Simulation summary

compound; symmetry; case; theory; γ_surf [J/m^2]
orthorhombic titanium monoboride (TiB); Pnma, no. 62; (001)-oriented surface, 4.5 Å film; DFT-LDA; 3.5
trigonal Cu2InScO4 (11-20) surface; P-3m1, no. 164; 4.9 Å film; r2SCAN meta-GGA; 1.2